Calculated properties

Formula  System  Method  Remark  Lowest single-hop barrier (charge 0, the O-O bond passes to another pair of O) [eV]
O_i in amorphous InGaZnO$_{4}$ with a low mass density of 5.24 g/cm³  mean over sites  HISS  a learned potential made the glass; not checked against measurements; it may sooner change its charge at most sites; a lower hop is often missed  1.79